Formula  Space group  System  Functional  Remark  Magnetic moment [μ_B/atom]  expt.
CoTi  -  slab model of the (110) surface, about 8 Å thick  LDA  -  0.00  -
FeCo2  P-3m1  (0001) surface, 18.5 Å film  PBEsol  -  1.99  -
NiAu  R-3m  (10-10) surface, 5.7 Å film  PBE  -  0.30  -
FeMnSSe  R3m  -  PBEsol  -  1.24  -
CuNi3  -  slab model of the (111) surface, about 8 Å thick  PBEsol  -  0.38  -
L10 FeNi  -  (110) surface, 7.0 Å film  AM05  -  1.68  -
RuCo5  C2/m  -  PBEsol  doubtful  1.29  -
bcc elemental iron  Im-3m  (110) surface, 17.7 Å film  PBEsol  -  2.21  -
ramsdellite manganese(IV) oxide  -  (001) surface, 7.0 Å film  PW91  not the ground state  1.00  -
Fe4Ni  Fmmm  -  PBE  -  2.12  Fe0.8Ni0.2 (alloy): saturation moment per atom = 2.22 μB
B2 HfCo  Pm-3m  (110) surface, 11.0 Å film  PBEsol  not the ground state; doubtful  0.06  -
K3RbNi2O4  Amm2  -  PBE  -  0.40  -
MgMn2Ir  Ama2  (100) surface, 4.5 Å film  PBE  not the ground state  2.15  -
Ni3Cl5Br  Cm  2D slab, 1 layer  rev-vdW-DF2  -  0.67  -
CdNiO2  P3m1  (11-20) surface, 6.5 Å film  PBE  -  0.50  -
L10 NiPd  P4/mmm  (110) surface, 5.7 Å film  PBEsol  -  0.56  -
MnFeGe2  P21  -  PBEsol  -  0.75  -
FeNiB  Ima2  (010) surface, 10.0 Å film  PBEsol  -  0.83  -
RuCo3Ni2  Pmmm  (110) surface, 8.1 Å film  r2SCAN  -  1.40  -
double perovskite strontium copper tungstate  -  -  PBE  -  0.09  -
VNbO4  Imm2  -  r2SCAN  -  0.33  -
beta-cobalt metal  -  (001) surface, 15.6 Å film  vdW-DF-cx  -  1.62  -
CaMn2Ge2  I4/mmm  (100) surface, 7.9 Å film  PBE  -  0.94  -
FeCoO4  P2/m  2D slab, 1 layer  PBE+D3(BJ)  -  0.50  -
Co3Se4  C2/m  (001) surface, 15.8 Å film  HSE06  -  0.38  -
Nb (niobium metal)  -  slab model of the (110) surface, about 12 Å thick, with V for the outermost Nb  PBEsol  -  0.54  -
VSnS3Se  P21/m  -  PBE+D3(BJ)  -  0.14  -
Ni (nickel)  Fm-3m  (111) surface, 8.0 Å film  PBEsol  -  0.67  -
CuSeO4  Cmcm  -  PBE+U  -  0.17  -
CoFe  C2/m  (100) surface, 4.2 Å film  PW91  -  2.35  -
Fe3Co2Pt  P2/m  (100) surface, 19.0 Å film  PBE  -  2.07  -
Mg3NiO4  Pm-3m  -  PBEsol  not the ground state  0.00  -